{"formula": "HfBeBi (010)", "sg": "Cmcm", "xc": "r²SCAN+rVV10", "E_surf [J/m^2]": 0.23}
{"formula": "SrCu", "sg": "P63/mmc", "xc": "DFT (PBEsol)", "formation energy from the elements [eV/atom]": -0.07}
{"formula": "SrWS4", "sg": "I-42m", "xc": "HSE06 hybrid DFT", "calculated electronic band gap [eV]": 1.57}
{"formula": "NaInSe2", "sg": "R-3m", "xc": "r²SCAN+rVV10", "formation energy from the elements [eV/atom]": -1.01}
{"formula": "NaCaVO4", "sg": "Cmcm", "xc": "GW (G0W0@r²SCAN)", "calculated electronic band gap [eV]": 6.45}
{"formula": "Gd2O2ClF", "sg": "Amm2", "xc": "r2SCAN meta-GGA", "ρ [g/cm3]": 6.97, "energy relative to competing phases [meV atom⁻¹]": 19, "E_coh [eV/atom]": 6.37}
{"formula": "TaO(AsO4)", "sg": "P4/n", "xc": "r2SCAN meta-GGA", "elastic shear modulus [GPa]": 66, "elastic modulus [GPa]": 154}
{"formula": "Cs4ZnO3", "sg": "Aea2", "xc": "HSE06 hybrid DFT", "calculated electronic band gap [eV]": 2.76}
{"formula": "Tm2AlSi2 (110)", "sg": "Immm", "xc": "r2SCAN meta-GGA", "E_surf [J/m^2]": 1.35}
{"formula": "Pd on Pd(100), at 345 K and 0.001 ML/s", "xc": "DFT (PBE)", "activation energy for terrace diffusion [eV]": 0.730}
{"formula": "KLaSe2", "sg": "R-3m", "xc": "r2SCAN meta-GGA", "formation energy from the elements [eV/atom]": -2.11}
{"formula": "TiVN2", "sg": "R-3m", "xc": "r2SCAN meta-GGA", "calculated electronic band gap [eV]": 0.00}
{"formula": "GaSe, doped with 10^18 cm⁻³ Zn, grown at 900 °C with anion share 0.75", "xc": "Our DFT code (r²SCAN)", "decimal logarithm of the hole number density per cubic centimetre": 17.29, "solid solubility as log10(atoms/cm³)": 18.83, "thermodynamic supersaturation [eV]": -0.325}
{"formula": "BaYPd2", "sg": "Pmmn", "xc": "r2SCAN meta-GGA", "ρ [g/cm3]": 6.75, "energy relative to competing phases [meV atom⁻¹]": 43, "E_coh [eV/atom]": 4.30, "density of states at the Fermi level [per eV per atom]": 0.68}
{"formula": "Ba2ThN2", "sg": "P-3m1", "xc": "HSE06 hybrid DFT", "calculated electronic band gap [eV]": 0.00}
{"formula": "LiCaRu4P4", "sg": "Cmmm", "xc": "r2SCAN meta-GGA", "formation energy from the elements [eV/atom]": -0.88}
{"formula": "CoCuGa2", "sg": "Fm-3m", "xc": "r2SCAN meta-GGA", "maximum local moment m_max [Bohr magnetons]": 0.87, "magnetic polarization J [T]": 0.00, "absolute value of the spin polarization at E_F [%]": 0.0, "E(lowest non-FM order) − E(FM) [meV per magnetic atom]": -32}
{"formula": "CuScO2 doped to 10^17.5 cm⁻³ with magnesium and prepared at a growth temperature of 475 °C, a copper share of 1 and an anion share of 0.55", "xc": "VASP (PBEsol with hybrid band edges)", "acceptor level above the valence band maximum [eV]": 0.256}
{"formula": "Be incorporated into Al26Ga10N36", "xc": "HSE06 momentum matrix elements and transition energies", "radiative capture coefficient for electrons [10⁻¹³ cm³/s]": 0.320}
{"formula": "KGaI2", "sg": "Cmcm", "xc": "r²SCAN+rVV10", "ρ [g/cm3]": 4.00, "energy relative to competing phases [meV atom⁻¹]": 109, "E_coh [eV/atom]": 2.66}
{"formula": "V2Mo5S13", "sg": "R3", "xc": "DFT-LDA", "ρ [g/cm3]": 5.05, "density of states at the Fermi level [per eV per atom]": 0.07}
{"formula": "Li2SrO2", "sg": "P-3m1", "xc": "r2SCAN meta-GGA", "ρ [g/cm3]": 3.73, "energy relative to competing phases [meV atom⁻¹]": 54, "E_coh [eV/atom]": 4.45}
{"formula": "1T-TiSe2", "sg": "P-3m1", "xc": "r²SCAN+D4", "barrier height for layer gliding [meV/Å²]": 2.51, "interlayer sliding barrier (at the harder gap if there are two) [meV/Å²]": 2.51}
{"formula": "KI", "sg": "Cmcm", "xc": "DD-RSH-CAM with spin-orbit coupling", "calculated excess of the smallest direct bandgap over the fundamental bandgap at the DD-RSH-CAM level [eV]": 0.00}